Computed values

## Mo/o-Hf$_{0.5}$Zr$_{0.5}$O$_{2}$/Mo stack in short circuit ((001)-oriented Pca2_1 film, (110)-oriented metal), 8 cation planes thick, ordered alloy, bcc Mo strained to fit the film, abrupt single-domain model, polarization counted from cubic fluorite, with Sr in place of all the outermost cations and 1 O removed for each outermost cation at its top interface
RPBE on r2SCAN+rVV10 geometries results
remark: not checked against measurements; such voltages were far off in lab checks, mostly with the wrong sign
built-in voltage (top electron barrier minus bottom, at zero displacement field): 0.72 V